First-principles data

1. amorphous In-Ga-Zn-O (In:Ga:Zn = 3:1:2), O atom (bonded to 1 In, 1 Ga and 2 Zn; 3.60 Å from the defect) at an O vacancy (charge 0; the missing O was bonded to 1 In, 2 Ga and 1 Zn; nearest metals In at 1.7 Å, Ga at 2.0 Å, Zn at 2.1 Å, Ga at 2.2 Å and In at 3.7 Å): r²SCAN (remark: such values missed their lab check; a learned potential made the glass; it may ionize in a larger cell) ¹⁷O quadrupole coupling C_Q (eQV_zz/h) -2.27 MHz, asymmetry parameter η of the electric field gradient tensor 0.89